We ran Hartree-Fock on Mg4ZnCdO6 (C2/m) and found that its theoretical bandgap energy is 13.08 eV.
We ran r2SCAN+D4 on α-nitrogen (N) (pressurized to 3 GPa) and found that its atomic volume is 15.5 A^3/atom.